DFT results

Co3InN (space group Pm-3m)
functional: revPBE
electronic DOS in a window of about ±0.2 eV centered on the Fermi energy: 0.564 states/eV per atom
spin polarisation in the vicinity of the Fermi level: -43.75 %
maximum local spin moment: 0.983 Bohr magnetons